DFT results

Q: What does PBEsol give for Ca4Bi2O (I4/mmm)?
A: The atomic volume is 25.8 Å3/atom.

Task: estimate the PBEsol result for LaThW$_{2}$B$_{8}$ (Amm2) (biaxially strained by +0.75% in the (001) plane).
Answer: calculated E$_{gap}$ 0.00 eV